DFT results

According to PET-OMat-S (machine-learned potential), Y₂Ni₂BiSb (R3m, No. 160) (biaxially strained by +3% in the (0001) plane) has a volume of 22.9 Å³/atom.
At the GLLB-SC level, tetragonal zirconium oxide (+2% uniaxial strain parallel to [110]) (remark: doubtful) shows a hole mass (harmonic mean over directions) of 1.499 m_e.
According to rigid-ion Morse (force field), BaSrZr2O6 (Cmcm) (-1.6% biaxial strain in the (001) plane) has a volume of 14.2 Å³/atom.
At the r2SCAN+rVV10 level, SmPd₂Ga₂ (I4/mmm, No. 139) shows a magnetic moment of 1.21 μB/atom.
According to DFT-PBE, BaTiO3 (I4/m) (+2% biaxial strain in the (001) plane, other dimensions held) (remark: doubtful) has a hole mass (harmonic mean over directions) of 2.447 m_e.
According to DFT (LDA), PbSnSbCl (Amm2, No. 38) has a density of states within about 0.2 eV of the Fermi level of 0.332 states/eV per atom and a mean Fermi velocity of 6.997 10⁵ m/s.
At the DFT-PBEsol level, HfZrGe₂O₈ (C222, No. 21) shows a calculated smallest direct gap of 2.735 eV.
At the DFT-PBE level, Pb₅SnS₄Se₂ (C2/m, No. 12) (-3% uniaxial strain parallel to [010]) (remark: doubtful: the gap is so narrow that the bands may be crossed or inverted) shows a calculated smallest direct gap of 0.209 eV.
At the PET-OMat-S (machine-learned potential) level, Ca₂Cd₂AlAs (P-6, No. 174) (biaxially strained by +0.5% in the (0001) plane) shows a volume of 24.4 Å³/atom.
At the DFT-PBE level, Ho₂Ni₁₇C₃ (R-3m, No. 166) shows a formation energy of -0.12 eV/atom.
At the PBE+D3(BJ) level, LiAg₂Al (Fm-3m, No. 225) shows a density of states within about 0.2 eV of the Fermi level of 0.264 states/eV per atom, a mean Fermi velocity of 12.38 10⁵ m/s, a shear modulus (Hill average) of 40.70 GPa, a Young's modulus (Hill average) of 105.7 GPa, an elastic constant C11 of 114.0 GPa and an elastic constant C12 of 74.42 GPa.
At the DFT-HSE06 level, an atomically thin sheet of manganese diiodide (uniaxial strain of +2% parallel to the shortest primitive vector) shows a calculated band gap of 3.48 eV.
According to DFT-PBEsol, Mn₂PBr (R3m, No. 160) (pressurized to 2 GPa) (remark: not the ground state) has a magnetic moment of 1.69 μB/atom.
At the PET-OMAD-S (machine-learned potential) level, MoSiC₂ (P-4m2, No. 115) (biaxially strained by +3% in the (001) plane) shows an energy relative to the unstrained cell of 12.73 meV/atom and a mean in-plane stress, positive in tension of 5.804 GPa.
In the lab, unstrained InPO4 (orthorhombic, Cmcm) shows a band gap of 4.5 eV. At the PBE0@PBE level, indium(III) phosphate (Pnma, No. 62) (+1.2% uniaxial strain parallel to [010]) shows a calculated band gap of 5.60 eV.
According to DFT-HSE06, an atomically thin sheet of NiO₈Cl₂ has a magnetic moment of 0.18 μB/atom.